compound; space group; case; functional; result
Al3Ga4InSb8; Pm; -; r2SCAN+D3(BJ); mean electron effective mass 0.07 electron masses
B2 cobalt monosilicide; -; (110) face, film 11.7 angstroms in thickness; PBE; "density of states within about 0.2 eV of the Fermi level 0.567 states/eV per atom; spin polarisation near the Fermi level -16.09 %; largest spin moment on one atom 0.646 μB"
SnTaSe4; P2/m; atomically thin sheet, thickness 1 layer; r2SCAN; work function 5.35 eV
B2 MnNi; Pm-3m; (110) face, film 10.1 angstroms in thickness; PBEsol; net magnetic moment 2.15 μB per atom